Mg₃Pt₃Zn₂ [P6₃/mcm]; DFT-r2SCAN; bulk elastic modulus: 110 GPa
CuZn₂GaS₄ [Cm]; the study of doping limits (r2SCAN, against HSE06's band edges); n-type doping limit below the conduction band minimum: 0.53 eV; EF − EV at the p-type doping limit: 0.09 eV; minimum of the electron and hole doping limits: 0.09 eV
Pd₈Si(411) surface [I4/mmm]; DFT-r2SCAN; vacuum work function: 4.84 eV
CdI2-type platinum dioxide, C on the O site; the study of a defect (r2SCAN+rVV10, along one configuration coordinate); full width at half-maximum (FWHM) of the defect-related PL band at 300 K: 0.37 eV; Huang–Rhys parameter S of the defect center: 4.5
LaBi₃Se₆ [P2₁/m]; r2SCAN+rVV10; ΔHf: -0.92 eV atom⁻¹
V₃Co₂₀B₆(111) surface [Fm3̄m]; DFT-r2SCAN; Ead of O using r²SCAN: -1.499 eV
Fe₇Co₄Ga [Cmmm]; DFT-r2SCAN; magnetic moment: 2.12 μB per atom
YCoGa₅ [P4/mmm]; RPBE (remark: +0.43 eV on another face); DFT-RPBE adsorption energy of atomic hydrogen minus that of OH: 0.99 eV